Au₂CuMg₃ (space group Cmmm, no. 65) / DFT (PBEsol) / lowest optical phonon at the zone centre (negative if imaginary) 26.33 cm⁻¹
AlSe (space group Fm3̄m, no. 225) / DFT-LDA / density of states within about 0.2 eV of the Fermi level 0.439 states/eV per atom / mean Fermi velocity 8.853 10⁵ m/s / energy relative to the R3m structure 201.3 meV/atom
AlAs₂Ga₂N (space group I4̄m2, no. 119), at 5 GPa / WC (remark: doubtful: the gap is so narrow that the bands may be crossed or inverted) / computed band gap 0.07 eV
C₂INO (space group P1̄, no. 2), on the lattice of C2BrNO / DD-RSH-CAM / computed band gap 4.99 eV
wurtzite CdS (space group P63mc) / HSE06 hybrid DFT / lowest optical phonon at the zone centre (negative if imaginary) 45.75 cm⁻¹
Hf3S5Te (space group R3) / PET-OMat-S+D3(BJ) (machine-learned potential) / volume 23.2 Å³ per atom
InPSeSn (space group P3m1, no. 156) / r2SCAN+D3(BJ) / density 5.103 g/cm³ / mean distance to the nearest neighbour 2.590 Å / lattice constant a 3.973 Å / lattice constant c 8.176 Å / mean distance from the P site to its 3 nearest neighbours 2.551 Å
WRuPtNi (space group I-4m2) / DFT (PBEsol) / resistivity times mean free path, ρλ (mean over directions) 9.667 10⁻¹⁶ Ω m² / resistivity times mean free path, ρλ (in the basal plane) 11.17 10⁻¹⁶ Ω m² / resistivity times mean free path, ρλ (along c) 7.619 10⁻¹⁶ Ω m² / Poisson's ratio (Hill average) 0.304 / longitudinal speed of sound in a polycrystal 5.498 km/s / transverse speed of sound in a polycrystal 2.918 km/s
AgCu₇ (space group P4/mmm, no. 123) / DFT (PBEsol) / elastic constant C33 185.4 GPa / elastic constant C44 87.53 GPa / Poisson's ratio (Hill average) 0.344 / longitudinal speed of sound in a polycrystal 4.944 km/s / transverse speed of sound in a polycrystal 2.410 km/s / elastic Debye temperature 351.9 K
As₂In₆P₃Sb (space group Cm, no. 8) / MACE-MPA-0 (machine-learned potential) / elastic Debye temperature 231.6 K
As₂Li₂RbSc (space group P3̄m1, no. 164), on the lattice of RbLi2ScSb2 / HSE06 hybrid DFT / computed smallest direct gap 1.534 eV
O₆OsSr₂ (space group P3̄, no. 147) / r2SCAN+D3(BJ) / hole mass (harmonic mean over directions) 1.831 m_e
Sr2TiNbO6 (space group I4/m) / HSE06 hybrid DFT / density of states within about 0.2 eV of the Fermi level 0.191 states/eV per atom
AsGa₆N₂P₂Sb (space group P1, no. 1) / vdW-DF3-opt2 / computed band gap 0.00 eV
HfSnO4 (space group Pmn21) / GLLB-SC / computed band gap 3.19 eV
Ag₂GeS₃ (space group Cc, no. 9) / r2SCAN+SOC / electron effective mass 0.16 electron masses